DFT results

Task: estimate the r2SCAN result for Zr₅CuBi₃ (space group No. 193).
Answer: density 9.66 g/cm³, energy above competing phases -67 meV/atom, cohesive energy 4.83 eV/atom and states at Fermi level 0.50 per eV per atom